First-principles data

[r2SCAN+rVV10] hydrogenated amorphous silicon carbonitride (SiCN:H) with 39% H (modelled as Si36N22C28H54), reaction Si-H + H2 → Si-H + H2 of one molecule with one Si-H bond, at one 1.48 Å bond picked for a low transition state, with the attacked Si bonded to 1 H and 3 C, and the leaving H to 1 Si, with the molecule beside it, before it reacts (remark: the glass is a bond-switching model): distance from the attacked Si to the leaving H = 1.47 Å, distance from the attacked Si to the molecule's attacking H = 3.66 Å, distance from the molecule's attacking H to the transferred H = 0.74 Å, distance from the leaving H to the transferred H = 1.91 Å
[r2SCAN+rVV10] hydrogenated a-Si containing 10 atomic percent hydrogen (represented by H12Si108), reaction Si-H + HF → Si-F + H2 of one molecule with one Si-H bond, at one 1.49 Å bond picked as typical, with the attacked Si bonded to 2 H and 2 Si, and the leaving H to 1 Si, with the molecule beside it, before it reacts (remark: a learned potential made the glass): distance from the attacked Si to the leaving H = 1.48 Å, distance from the attacked Si to the molecule's F = 2.85 Å, distance from the molecule's F to the transferred H = 0.96 Å, distance from the leaving H to the transferred H = 2.36 Å